Simulation summary

According to r2SCAN + Landauer transport, the fcc Ir Σ3(111)[1-10] symmetric tilt GB (coherent twin) with Cu solute (substituting for Ir, 1.3 solute atoms per nm²) (remark: this method missed its lab check on pure metals' clean boundaries; may not be converged) has a RA_doped − RA_clean of 0.0986 fΩ m², a resistance-area product of 0.196 fΩ m², a R̄ of 27.1 % and a Landauer G/A of 1.380 ×10¹⁵ S/m².

At the PBEsol + Landauer transport level, Ti solute at the Cu Σ5(210)[001] STGB (fcc) (substituting for Cu, 3.5 solute atoms per nm²) (remark: the same calculation in r2SCAN missed its lab check on pure metals' clean boundaries; the solute changed the boundary's structure; may not be converged) shows a RA_doped − RA_clean of 0.345 fΩ m², a resistance-area product of 0.484 fΩ m², a R̄ of 36.0 % and a Landauer G/A of 0.7429 ×10¹⁵ S/m².